Simulation summary

1. the reaction HCl* → Cl* + H* on Si-terminated TaSi2(10-12) precovered with 5.9 Si per nm², 1.53 nm² cell: RPBE//rev-vdW-DF2 (remark: not checked against measurements; the search may have missed a lower arrangement of the layer) Δ_rE for separately adsorbed species -1.16 eV
2. SiF3(ads) → SiF2(ads) + F(ads) on the Ir(100) surface: rev-vdW-DF2 (remark: not checked against measurements) Δ_rE for separately adsorbed species 0.75 eV
3. (2×1)-reconstructed Ge(100) surface with each dimer atom capped by a single Br, etch step (*Ge)GeBr3 + HBr(g) → *GeH + GeBr4(g) (HBr breaking the last Ge-Ge back bond; once the site has reacted with 2 HBr), cell area 1.28 nm²: HSE06-D3(BJ)//r2SCAN+rVV10 with a ωB97M-V cluster correction (remark: not checked against measurements; includes the strain of a crowded layer; may include the relief of strain in an etched pit) reaction energy from separated reactants to separated products -0.73 eV, energy of the adsorbed products relative to the separated reactants -1.31 eV, desorption energy of the gas-phase product 0.58 eV
4. non-crystalline SiO2 with free OH at an areal density of 1.4 nm⁻², etch step (*O)3Si(OH) + H2O(g) → (*O)2Si(OH)2 + *OH (H2O breaking the Si-O back bond, with a neighbouring group of the surface as the proton's relay), initial coordination shell of the reacting Si: 4 O at 1.62, 1.64, 1.64 and 1.66 Å, scissile bond 1.64 Å, supercell area 1.45 nm²: r2SCAN+rVV10 (remark: not checked against measurements; one patch of a glass that a learned potential made; one site of one small amorphous model; other bonds change too; the surface is metastable, as it has a lower form) energy of the product state with respect to the non-interacting reactants -1.06 eV
5. reaction Co(CH3N(CH2)CH2CH2N(CH3)CH3)Cl2* → CoCl2* + CH3N(CH2)CH2CH2N(CH3)CH3* on Co/Si-terminated CoSi2(110): r2SCAN+rVV10//rev-vdW-DF2 (remark: this method puts whole depositions too far uphill) Δ_rE for separately adsorbed species 0.08 eV
6. the reaction Ta(CH3O)5(NH)* → Ta(CH3O)5* + NH* on N-terminated ε-TaN(10-11): optB88-vdW//rev-vdW-DF2 (remark: this method puts whole depositions too far uphill) Δ_rE for separately adsorbed species -0.98 eV
7. H-loss step CH3C(O)CHC(CH2)O* → CH2C(O)CHC(CH2)O* + H* on the ScSi(010) slab (Sc/Si-terminated, bulk cell edges c < a < b): rev-vdW-DF2 (remark: not checked against measurements) Δ_rE for separately adsorbed species -0.09 eV
8. HCOOH* dissociation to CHOH* + O* on N(CH3)2/Mo(110) with 4.5 N(CH3)2 species/nm², supercell area of 1.12 nm²: r2SCAN+rVV10//rev-vdW-DF2 (remark: not checked against measurements; the layer rearranges into a higher form than its reference, and a lower one may exist) Δ_rE for separately adsorbed species -1.61 eV
9. elementary step Si2H6* + I* → SiH3SiH2* + HI* on HfSi(210) with Si termination (b < c < a setting): r2SCAN+rVV10//rev-vdW-DF2 (remark: not checked against measurements; an adsorbate has partly split) Δ_rE for separately adsorbed species 1.11 eV
10. the reaction SiH2I2* → SiH2I* + I* on Si-terminated NiSi2(111) precovered with 15.6 Ni per nm², 1.15 nm² cell: rev-vdW-DF2 (remark: not checked against measurements; an adsorbed state may be short-lived; it may split as it lands) Δ_rE for separately adsorbed species -0.73 eV
11. reaction C2H5* → C2H4* + H* on Al-terminated Al3Ta(110) precovered with 4.3 C2H5 per nm², supercell area of 1.4 nm²: rev-vdW-DF2 (remark: not checked against measurements) Δ_rE for separately adsorbed species 0.38 eV
12. reaction Al(CH3CH(CH2)CH3)(Me-amd)* → Al(CH3CH(CH2)CH3)* + Me-amd* on Al-terminated Ni2Al3(10-11), Me-amd: N,N'-dimethylacetamidinate: r2SCAN+rVV10//rev-vdW-DF2 (remark: this method puts whole depositions too far uphill) Δ_rE for separately adsorbed species -0.03 eV
13. reaction CH2OH* → CHOH* + H* on Si-terminated ZrSi2(021) (axes c < a < b): r2SCAN+rVV10//rev-vdW-DF2 (remark: not checked against measurements) Δ_rE for separately adsorbed species 0.44 eV
14. CH2CO* dissociation into CH2* and CO* on the Al/Ru-terminated RuAl(110) surface: rev-vdW-DF2 (remark: not checked against measurements) Δ_rE for separately adsorbed species -0.60 eV
15. reaction HfCpNCl2* → HfNCl2* + (Cp)* on Hf/N-terminated HfN(100): RPBE//rev-vdW-DF2 (remark: this method puts whole depositions too far uphill) Δ_rE for separately adsorbed species -0.06 eV
16. 4H-SiC(11-20) slab with the remaining surface sites capped by H atoms, reaction AlCl3(g) → AlCl2* + Cl* (dissociative adsorption; AlCl2 goes to the C atom and Cl to the Si atom) at two bonded surface atoms (bare Si and bare C), cell area 1.07 nm²: r2SCAN+rVV10 (remark: not checked against measurements) ΔE from reactants at infinite separation to product -2.96 eV
17. reaction AlH2(iPr-amd)* → AlH2* + iPr-amd* on Al-terminated NiAl(100), iPr-amd: N,N'-diisopropylacetamidinate: optB88-vdW//rev-vdW-DF2 (remark: this method puts whole depositions too far uphill) Δ_rE for separately adsorbed species -0.18 eV
18. CCHCHCHCC(ads) → CCCHCHCC(ads) + H(ads) on the Rh(100) surface: rev-vdW-DF2 (remark: not checked against measurements) Δ_rE for separately adsorbed species -0.16 eV
19. amorphous Si2N2O with 1.7 NH2, 3.4 OH and 3.4 NH per nm², etch step (*NH)(*O)SiF2 + HF(g) + NH3(g) → (*NH)SiF3 + *OH + NH3(g) (HF breaking the Si-O back bond, with NH3 as the proton's relay; once the site has reacted with 1 HF), at the Si that starts bonded to F at 1.58, F at 1.60, O at 1.62 and N at 1.68 Å, whose 1.62 Å bond breaks, 1.18 nm² cell: RPBE//r2SCAN+rVV10 (remark: not checked against measurements; its edge-sharing tetrahedra may be unusually reactive; one patch of a glass that a learned potential made; one site of one small amorphous model; the surface is metastable, as it has a lower form) reaction energy from separated reactants to separated products -0.27 eV, energy of the adsorbed products relative to the separated reactants 0.12 eV
20. reaction Al(MeCp)I* → AlI* + (MeCp)* on Al-terminated D023-ZrAl3(110): optB88-vdW//rev-vdW-DF2 (remark: this method puts whole depositions too far uphill) Δ_rE for separately adsorbed species 0.23 eV
21. clean Si(111)-2×2 adatom surface, reaction Sb(CH3)3(g) → Sb(CH3)2* + CH3* (dissociative adsorption; Sb(CH3)2 goes to the Si rest atom and CH3 to the Si adatom) at an adatom and the nearest rest atom (bare Si and bare Si), 1.54 nm² supercell: RPBE//r2SCAN+rVV10 (remark: not checked against measurements) overall reaction energy, from the separated reactants to the product -1.62 eV
22. the reaction SiHCl3* → SiHCl2* + Cl* on Si-terminated tetragonal MoSi2(112) precovered with 3.6 (Cp) per nm², 1.65 nm² cell: optB88-vdW//rev-vdW-DF2 (remark: not checked against measurements; the layer rearranges into a higher form than its reference, and a lower one may exist; the search may have missed a lower arrangement of the layer) Δ_rE for separately adsorbed species 0.00 eV
23. glassy CaMgSi2O6, reaction Si-O + NH3 → Si-NH2 + H-O of one molecule with one Si-O bond, for cleavage of one typical Si–O bond of length 1.68 Å, Si center bound to 4 O, departing O bound to 2 Si and 1 Ca, angles at O of 89° and 124° to the bond: PBE0-D3(BJ) on r2SCAN+rVV10 geometries (remark: the same calculation in r2SCAN+rVV10 missed its lab check on reaction energies; a learned potential made the glass; other bonds change too; the search is unsure in glasses with a metal; includes a lasting rearrangement of the glass) reaction energy ΔE referenced to the isolated molecule and the bare glass, negative if favorable 1.14 eV
24. amorphous InGaZnO4, reaction Zn-O + H2S → Zn-SH + H-O of one molecule with one Zn-O bond, at one 1.92 Å bond picked as typical, with the attacked Zn bonded to 4 O, and the leaving O to 1 Ga, 1 Zn and 1 In at angles of 110° and 113° to the bond: r2SCAN on r2SCAN+rVV10 geometries (remark: the same calculation in r2SCAN+rVV10 missed its lab check on reaction energies; a learned potential made the glass; other bonds change too; the search is unsure in glasses with a metal) reaction energy ΔE referenced to the isolated molecule and the bare glass, negative if favorable 1.37 eV